{"formula": "slab model of the orthorhombic Pca21 HfO2 (011) surface (free-standing, 8 cation layers)", "case": "polar axis c, with 2 × (F⁻ added on the positive face and O replaced by F on the negative face) per 37 Å² cell", "xc": "one-shot HSE06 on r²SCAN+rVV10 orbitals and geometries", "remark": "not checked against measurements; includes the effect of the field from its faces' net charge; it may have no barrier to the lower form; rough, as the bare film leaves this phase; only metastable", "energy change relative to the clean slab per surface charge pair added, with HF uptake and H2O release (negative if favourable) [eV]": -1.310}
{"formula": "T-phase (P42/nmc) ZrO2 (110) film with 4 layers of metal ions and vacuum on both sides", "case": "indexed on a 3.6 × 3.6 × 5.2 Å cell, with 2 × (O replaced by 2 F) on each face per 26 Å² cell", "xc": "r²SCAN on r²SCAN+rVV10 geometries", "remark": "not checked against measurements; the film left that phase as it relaxed, and what it became depends on the search; the bare film was held to its symmetry", "energy of the exchange reaction between the bare film and HF, evolving H2O, per O replaced by 2 F (negative if exothermic) [eV]": -3.068}